Computed values

1. defect chalcopyrite CdAl₂S₄: an optimally tuned hybrid (PBE-based) tuned fraction of short-range exact exchange 34.4 %, position variance ⟨r²⟩ − ⟨r⟩² of the tuning Wannier function 2.01 Å²